Calculated properties

Crystal & Symmetry & System & Theory & Result \\
\hline
tetragonal Pd$_{2}$SBr$_{2}$ & I4$_{1}$/amd, tetragonal & - & r²SCAN, averaged at 300 K & average hole effective mass 1.203 m0 \\
rhombohedral Cd$_{2}$SeI$_{2}$ & R-3m, rhombohedral & - & r²SCAN+rVV10 & E$_{f}$ -0.68 eV per atom \\
trigonal Li$_{2}$Pt$_{2}$Sn & P3m1, trigonal & - & DFT (r2SCAN) & hyperbolic window width ΔE 0.00 eV; CIELAB chroma C*$_{ab}$ 6; color coordinate L* 84; CIELAB red–green component -1; b* color value (+ yellow, − blue) 6; lowest of the three principal plasma energies 4.84 eV \\
orthorhombic TlGaAs$_{2}$ & Pmc2$_{1}$, orthorhombic & temperature: 300 & a constant relaxation time in r²SCAN with spin-orbit coupling & Seebeck coefficient S at 300 K and zero doping -62 μV K⁻¹ \\
trigonal Lu$_{4}$NH$_{4}$ & P-3m1, trigonal & - & r²SCAN+rVV10, from the optical spectrum & Drude plasma frequency 2.70 eV \\
CuAlAsI & R3m & - & hybrid DFT (HSE06) & theoretical direct gap E$_{g}$^dir 2.33 eV; ρ 4.79 g/cm3; energy relative to competing phases 86 meV/atom \\
monoclinic CuZrTaS$_{5}$ & P2$_{1}$/m, monoclinic & - & hybrid DFT (HSE06) & theoretical direct gap E$_{g}$^dir 0.85 eV \\
orthorhombic KNbTeO$_{6}$ & Pnma, orthorhombic & - & DFT (r2SCAN) & ρ 4.34 g/cm3; energy relative to competing phases -59 meV/atom; cohesive energy (E$_{coh}$) 4.99 eV per atom \\
cubic perovskite LiBaF$_{3}$ & - & - & DFT (r2SCAN) & proportion of κ$_{L}$ due to wave-like phonon tunnelling at 300 K (Boltzmann equation, r2SCAN) 10 %; anisotropy factor κ$_{lat}$(max)/κ$_{lat}$(min) at T = 300 K from the BTE with the r2SCAN meta-GGA 1.00; lowest directional κ$_{L}$ at 300 K (r2SCAN, phonon BTE) 3.23 W/m·K; average relative linewidth ⟨Γ/ω⟩ at 300 K from the r2SCAN phonon Boltzmann equation 4.9 %; max. principal κ$_{L}$ (300 K, BTE, r2SCAN) 3.23 W/m·K; Λ$_{50}$ at 300 K (phonon BTE, r2SCAN) 5.4 nm \\
hexagonal Pd$_{3}$CdTl$_{2}$ & P6/mmm, hexagonal & - & phonons alone in PBEsol, at 300 K & electron mean free path λ (300 K) 14.4 nm \\
Mg4P2Te & R-3m & - & hybrid DFT (HSE06) & magnetization M 0.00 Bohr magnetons per atom \\
hexagonal Mg$_{6}$NiGa$_{2}$ & P-62m, hexagonal & - & DFT (PBE) & ρ 3.32 g/cm3; energy relative to competing phases 29 meV/atom; cohesive energy (E$_{coh}$) 2.26 eV per atom; density of states at the Fermi energy 0.41 per eV per atom \\
Sc4PbCBi & I4mm & - & DFT (PBEsol) & compression modulus 79 GPa \\
BaSrTiO4 & I4mm & - & DD-r²SCANH with spin-orbit coupling & theoretical band gap 4.13 eV \\
orthorhombic Ba$_{3}$PtTe$_{2}$ & Immm, orthorhombic & - & derived from perturbation theory for the dielectric response (r²SCAN) & maximum principal refractive index n$_{max}$ 2.57; ⟨Z*⟩(Pt) -2.27 e \\
tetragonal ZrGeO$_{4}$ & I4$_{1}$md, tetragonal & - & hybrid DFT (HSE06) & theoretical direct gap E$_{g}$^dir 3.79 eV \\
tetragonal SrMnSbF & P4/nmm, tetragonal & - & DFT (r2SCAN) & V/N 22.1 A^3/atom \\
monoclinic NaSbSe$_{2}$ & Pc, monoclinic & - & r²SCAN+rVV10 & theoretical Kane energy at the minimum direct band gap 0.07 eV; theoretical offset of the absorption edge above E$_{g}$ 0.29 eV \\
CsCuO2 & Cmcm & - & DFT (r2SCAN) & theoretical band gap 1.35 eV \\
Rb2BeTiO4 & Cmc21 & - & a learned potential, which relaxed it where DFT didn't & MLIP equilibrium volume V$_{0}$ 15.97 A^3/atom; MLFF formation energy at the MLFF-optimized geometry -2.695 eV per atom; MLIP hull distance at the MLIP-optimized geometry 57 meV/atom \\
antiperovskite Sr3SnO & Pm-3m & - & DFT (r2SCAN) & theoretical band gap 0.00 eV \\
rhombohedral SrHgS$_{2}$ & R-3m, rhombohedral & - & DFT (r2SCAN) & magnetization M 0.00 Bohr magnetons per atom \\
orthorhombic BaNbO$_{2}$N & Pma2, orthorhombic & - & a calculation of effective masses (r²SCAN on HSE06's structure, without spin-orbit coupling) & average hole effective mass 0.47 m0; electron DOS mass 0.57 m0; electron effective mass in the lightest direction 0.13 m0; effective electron mass m$_{n}$* in the direction of largest mass 6.23 m0; vertical energy gap from the conduction band edge to the next band up 0.24 eV; valence-band DOS effective mass 1.25 m0 \\
monoclinic CuSnTaS$_{5}$ & P2$_{1}$/m, monoclinic & - & r²SCAN+rVV10 & m$_{e}$* 0.57 m0 \\